Computed values

| Crystal | Symmetry | Theory | Remark | ΔHf [eV atom⁻¹] |
|---|---|---|---|---|
| Ti2Mo3Ni | Cm, #8 | MACE-MPA-0 (machine-learned potential) | - | 0.1 |
| Zn2PBr | P-6m2 | DFT-LDA | - | -0.2 |
| Ta2W3Ge5Si5 | Cm | r2SCAN meta-GGA | doubtful: it includes the strain energy of another functional's geometry | -0.1 |
| ScNi2Se3F | P-6m2 | DFT (PBEsol) | - | -1.2 |